Calculated properties

## Ge2BiSbSe5 (Cm), +1% uniaxial strain along [100]
r²SCAN results
maximum first-shell bond length around selenium: 3.459 Å

## PdTeSe (P2_1/c, No. 14), ε_[010] = +1.6%, uniaxial
r2SCAN+rVV10 results
maximum first-shell bond length around selenium: 2.878 Å
mean transverse strain ε_trans: -0.855 %

## marcasite-type FeSe2
r²SCAN results
maximum first-shell bond length around selenium: 2.531 Å

## SeS2 (C2, No. 5)
r2SCAN+D3(BJ) results
maximum first-shell bond length around selenium: 2.234 Å

## Mo2WSe6 (Cm, No. 8), pressurized to 0.5 GPa
HSE06+D3 results
maximum first-shell bond length around selenium: 2.508 Å
relative volume variation: -1.604 %

## As4Se3Te3 (Cm, No. 8), -2% biaxial strain parallel to (100)
r2SCAN+D3(BJ) results
maximum first-shell bond length around selenium: 2.930 Å
out-of-plane strain ε_⊥ for the (100) orientation: 1.736 %

## Ca3Tl3SeS2Cl3 (Cm, No. 8), ε_[100] = -2%, uniaxial
r2SCAN+rVV10 results
maximum first-shell bond length around selenium: 3.039 Å
mean transverse strain ε_trans: 0.596 %

## Cs2TiSe3 (Cmcm, No. 63)
HSE results
maximum first-shell bond length around selenium: 2.526 Å

## Sn2S3Se (P-1, No. 2), +1.6% biaxial strain parallel to (100)
r2SCAN+D3(BJ) results
maximum first-shell bond length around selenium: 2.703 Å
out-of-plane strain ε_⊥ for the (100) orientation: -1.231 %

## BeInAlTeSe3 (P1), at 1.5 GPa
r²SCAN results
maximum first-shell bond length around selenium: 2.606 Å
relative volume variation: -3.197 %

## LiInSSe (I212121), -1.5% uniaxial strain along [100]
r²SCAN results
maximum first-shell bond length around selenium: 2.584 Å
mean transverse strain ε_trans: 0.541 %

## Ag2Ga2SeSTe2 (C2), +1% biaxial strain in the (001) plane
HSE results
maximum first-shell bond length around selenium: 2.771 Å
out-of-plane strain ε_⊥ for the (001) orientation: -1.075 %

## Ag2CdGeSeTe3 (Cm, No. 8), ε_[100] = +2%, uniaxial
r²SCAN results
maximum first-shell bond length around selenium: 2.761 Å
mean transverse strain ε_trans: -0.707 %

## SnSe (Fmm2, No. 42), pressurized to 1 GPa
rVV10 results
maximum first-shell bond length around selenium: 3.035 Å
relative volume variation: -3.473 %

## CdZn2Se3 (Imm2, No. 44)
r²SCAN results
maximum first-shell bond length around selenium: 2.651 Å

## CuAg3Si2Se6 (P1, No. 1), pressurized to 0.5 GPa
HSE results
maximum first-shell bond length around selenium: 2.720 Å
relative volume variation: -0.958 %